the reaction MoO2F2* → MoO2F* + F* on Mo(110) precovered with 10.7 CO per nm², 1.12 nm² cell by rev-vdW-DF2 (remark: the barrier may be too high, as the path starts above the reactants' lowest state; the layer rearranges into a higher form than its reference, and a lower one may exist) => stretched Mo-F bond length in the TS geometry (bond breaking) 2.23 Å, magnitude of the imaginary frequency at the transition state in the rigid-slab approximation 98 cm^-1, net Bader charge of the adsorbate at the transition state -1.35 e, ZPE(TS) − ZPE(reactant state) -0.01 eV